Calculated properties

Within r²SCAN with HSE06 band edges, a vacant Mg site in Mg4Nb2O9 (P-3c1) (Wyckoff 4d, x = 1/3, y = 2/3, z = 0.02) is found to have a zero phonon line (electron capture at charge -1) of 3.80 eV, a relaxation energy (electron capture at charge -1) of 1.40 eV, a mean phonon energy (electron capture at charge -1) of 59 meV, a lower bound on the Huang Rhys factor (electron capture at charge -1) of 23.9, a classical barrier to nonradiative capture (electron capture at charge -1) of 1.03 eV and an emission peak if radiative (electron capture at charge -1) of 2.40 eV.
Within r2SCAN, a neutral vacant Mg site in ordered Mg0.9375Zn0.0625O (P4/mmm) (1b site (0, 0, 0.5), under Mg-rich conditions) is found to have a formation energy of 8.3 eV.
The random-alloy phase of Zr2.625Rh0.375N4 (Pnma) was studied in r2SCAN, where its volume equals 12 Å³/atom.
In at the Cd position in CdCN2 (R-3m) (chemical potential limit: equilibrium with host decomposition phases) was studied in r²SCAN with HSE06 band edges, where its formation energy with Fermi level at valence band top (charge +1) equals -1.74 eV and its formation energy with Fermi level at valence band top (charge -1) equals 3.54 eV.